Within PBEsol on HSE06 geometries, Nb on Hf's site next to interstitial F in monoclinic HfO2 [P21/c] (charge -2, spin 1, about C1 symmetry) is found to have a net spin magnetization summed over all F sites of 0.01 electrons, a net spin magnetization summed over all Hf sites of 0.20 electrons, a net spin magnetization summed over all Nb sites of 1.30 electrons and a net spin magnetization summed over all O sites of 0.48 electrons.
A F–Ga defect pair (F_O–Ga_Hf) in HfZrO4 (HZO) [Pc] (ferroelectric orthorhombic phase with alternating (001) planes of Hf and Zr, q = -1, S = 1/2, at the O site neighboring 2 Hf and 1 Zr at 2.11 Å on average, near-C1 symmetry) was studied in PBEsol on HSE06 geometries (remark: this charge is never the stable one), where its net spin magnetization summed over all F sites equals 0.04 electrons, its net spin magnetization summed over all Ga sites equals 0.44 electrons, its net spin magnetization summed over all Hf sites equals 0.04 electrons, its net spin magnetization summed over all O sites equals 0.38 electrons and its net spin magnetization summed over all Zr sites equals 0.11 electrons.
Within PBEsol on HSE06 geometries, F on O's site next to Fe on Ga's site in β-Ga2O3 [C2/m] (charge 0, spin 2, on the O site with 3 Ga at a mean 1.91 Å and the Ga site with 6 O at a mean 2.00 Å, about C1 symmetry) is found to have a net spin magnetization summed over all F sites of 0.04 electrons, a net spin magnetization summed over all Fe sites of 3.64 electrons, a net spin magnetization summed over all Ga sites of -0.01 electrons and a net spin magnetization summed over all O sites of 0.34 electrons.
A F–P defect pair (F_O–P_Si) in sinoite (disilicon dinitride oxide) (q = -1, S = 1/2, approximately C1 symmetry) was studied in r2SCAN on HSE06 geometries (remark: this charge is never the stable one), where its net spin magnetization summed over all F sites equals 0.00 electrons, its net spin magnetization summed over all N sites equals 0.27 electrons, its net spin magnetization summed over all O sites equals 0.09 electrons, its net spin magnetization summed over all P sites equals 0.43 electrons and its net spin magnetization summed over all Si sites equals 0.21 electrons.
A F–F defect pair (F_O–F_O) in zircon-type hafnium silicate (q = +1, S = 1/2, approximately C2 symmetry) was studied in DD-PBE0 on HSE06 geometries (remark: this charge is never the stable one), where its net spin magnetization summed over all F sites equals 0.22 electrons, its net spin magnetization summed over all Hf sites equals 0.01 electrons, its net spin magnetization summed over all O sites equals 0.19 electrons and its net spin magnetization summed over all Si sites equals 0.57 electrons.